| Compound | Symmetry | System | Functional | Workfunction [eV] |
|---|---|---|---|---|
| HfOs | Pm-3m | (110) surface, 9.1 Å film | PBE | 4.5 |
| manganese ditelluride | - | film, in (001) orientation,, roughly 8 angstroms thick | r2SCAN | 5.1 |
| FeNiB2 | Pmn21 | (010) surface, 5.1 Å film | PBE | 4.4 |
| PtNiAl₃(112̄0) slab | P3m1 | film 6.2 angstroms in thickness | PBEsol | 4.7 |